DFT results

stannane (No. 217); r2SCAN+D3(BJ) (remark: doubtful: two programs disagree under rev-vdW-DF2); conduction-band effective mass: 0.90 m₀
Sr2Ge3O8 (C2/m); r2SCAN meta-GGA; conduction-band effective mass: 0.37 m₀
In2AlN3 (No. 156), ε_[0001] = +1%, uniaxial; DFT (PBEsol) (remark: doubtful: the gap is so narrow that the bands may be inverted); conduction-band effective mass: 0.06 m₀
chalcopyrite-type CuPN2, ε_[001] = -0.8%, uniaxial; DFT (PBEsol); conduction-band effective mass: 0.42 m₀